Computed values

At the r2SCAN level, AcAl11SiO17N2 [P63mc] shows an E_form of -3.1 eV per atom.
According to RPBE, Dy5Pd2Bi [I4/mcm] (compare: mixture) (remark: 4f levels left out) has a GGA-RPBE energy gap of 0.00 eV.
According to the study of a defect (r²SCAN+rVV10, against HSE06's band edges), interstitial H in KLuSnO4 [Pmc21] has an E_f(defect) at EF = (EV + EC)/2 for the most favorable chemical potentials of 0.34 eV.
According to HSE06 level and multiphonon plus radiative capture, with detailed balance, Ga30In6N36 with the Zn–P pair defect has a T_peak (DLTS) of 487 K.
At the r2SCAN level, LiYO2 [Pnma] shows a density ρ of 4.28 g/cm^3, a formation energy ΔEcp relative to the most competing phases of -12 meV per atom and a cohesive energy of 6.01 eV per atom. In the lab, LiYO2 (phase not stated) shows a density of 4.12 g/cm³.
At the r2SCAN level, Pt2InSn [Pmmn] shows a density ρ of 12.76 g/cm^3, a formation energy ΔEcp relative to the most competing phases of 0 meV per atom, a cohesive energy of 4.88 eV per atom and a DOS(EF) of 0.34 per eV per atom.
At the r2SCAN level, EuIr2As2 [P4/nmm] shows a largest atom-resolved magnetic moment of 6.72 μB, a magnetisation μ0M of 0.00 T, a magnitude of the spin polarisation P at the Fermi energy of 0.0 % and an energy gain of the FM state over the most stable alternative spin configuration of -11 meV per magnetic atom.
According to our DFT code (PBEsol), Ru: the Ru(0001) surface with 3 C and 1 O added, structure da8cc5 has an energy referenced to the starting point of -0.36 eV.
At the DD-RSH-CAM with spin-orbit coupling level, Na5BrCl4 [I4/mmm] shows a calculated Eg of 8.2 eV.
According to r2SCAN, K2Pd3Ge [R-3m] has an E_form of -0.2 eV per atom.
According to VASP (mBJ), 2e15 cm⁻³ doped (GeSi)(Si) of thickness 1.52 µm has a voltage at breakdown of 47.4 V, an electron drift velocity at the onset of breakdown of 0.812 10⁷ cm/s and a field at which the hole ionization coefficient β equals 10⁴ cm⁻¹ of 0.367 MV/cm.
According to r²SCAN+rVV10, Cd2SiO4 [Fddd] has an E_form of -2.1 eV per atom.
At the r²SCAN+rVV10 level, KNa2BN2(101) surface [I4/mmm] (same facet, different termination) (remark: may be polar) shows a surface energy γ of 0.8 J m⁻².
According to r2SCAN, PrOs2B2 [Fddd] has an E_form of -0.5 eV per atom.
According to r2SCAN, PrAgAl3 [I4mm] has an E_form of -0.5 eV per atom.
At the PBEsol barriers and modes in the five-frequency model level, an isolated Sn atom in bulk Cu subjected to −0.8 GPa at 390 °C (remark: positive pressure is hydrostatic tension) shows a log₁₀ D_solute (cm²/s) of -15.89.
At the VASP (PBEsol with hybrid band edges) level, SnSe, doped with 10^20.37 cm⁻³ Na, grown at 670 °C with anion share 1 shows a log10 of the p-type carrier density in 1/cm³ of 20.37, an acceptor ionisation energy of 0.00163 eV, a base-10 logarithm of the compensating charge per cubic centimeter of 17.51 and a dopant supersaturation of -0.00951 eV.
At the RPBE level, the (001) surface of La2Pt2Pb [P4/mbm] shows an energy of carbon adsorption with the revised Perdew–Burke–Ernzerhof (RPBE) functional of 3.08 eV, a ΔE_CH3* (RPBE) of 0.54 eV and a DFT-RPBE adsorption energy of atomic carbon minus that of CH3 of 2.55 eV.
At the r2SCAN level, ReOs(100) surface [Pmma] shows a work function of 5.0 eV.
According to our DFT code (PBE, five facets), L1_2-Hf3In (In richness = 1) has a proportion of the predominant facets of 53.7 %, an averaged work function of 4.17 eV and a mean surface stress τ of 0.460 N/m.
According to HSE (33% exact exchange) defect energies in mass action, Cd-doped GaSb (10^19 cm⁻³) grown at 400 °C with an anion share of 0.8 has a log10 of the p-type carrier density in 1/cm³ of 19.00, a base-10 logarithm of the compensating charge per cubic centimeter of 12.99 and a dopant supersaturation of -0.161 eV.
According to VASP (PBEsol, Makov-Payne), HfO2 at Δμ(O) = −3 eV with an atom missing from a fourfold-coordinated site adjacent to tin has a thermal trap depth of the first electron of 2.02 eV, an E_relax for the first trapped electron of 1.39 eV and an optical ionization energy of the first trapped electron of 3.41 eV.
According to r2SCAN, CaPtH4 [I4/mcm] has a mean atomic volume of 11 A^3/atom.
According to r²SCAN+D4, HfZrO2(TeO3)2 [P21] has a net magnetization of 0.0 Bohr magnetons per atom.
According to r²SCAN+rVV10, TlZn2TaO6 [R3] has a density ρ of 8.75 g/cm^3, a formation energy ΔEcp relative to the most competing phases of 41 meV per atom and a cohesive energy of 5.07 eV per atom.
At the r2SCAN level, DyNi2Ge2 [I4/mmm] shows a density ρ of 8.92 g/cm^3, a formation energy ΔEcp relative to the most competing phases of -61 meV per atom and a DOS(EF) of 0.61 per eV per atom.
According to r2SCAN, Li3TaO4 (lithium orthotantalate) [P2/c] has an E_form of -2.7 eV per atom.
According to PBE, Mo3P (trimolybdenum phosphide) [I-42m] has a density ρ of 9.05 g/cm^3, a formation energy ΔEcp relative to the most competing phases of -21 meV per atom, a cohesive energy of 5.97 eV per atom and a DOS(EF) of 0.74 per eV per atom. Measurements on Mo3P (I-42m) find a density of 9.14 g/cm³ (tetragonal).
At the r²SCAN+rVV10 level, PdInCl7 [P-1] (without spin polarization) shows an E_form of -0.9 eV per atom.
According to HSE (33% exact exchange) defect energies in mass action, a crystal of GaAs with zinc doping of 10^17.85 per cm³, thermally annealed at 400 °C following 720 °C growth at anion share 0.5 under hydrogen at 10^−1 bar (remark: an upper limit) has a base-10 logarithm of the compensating charge per cubic centimeter of 12.
According to r2SCAN, BaAuGa3(103) surface [I4mm] has a surface energy γ of 0.8 J m⁻².
According to HSE (25% exact exchange, 33% in cubic BN) defect energies in mass action, a crystal of BAs with beryllium doping of 10^18.84 per cm³, thermally annealed at 900 °C following 900 °C growth at anion share 0.15 under hydrogen at 10^−3 bar has a log10 of the p-type carrier density in 1/cm³ of 18.84 and a dopant supersaturation of -0.104 eV.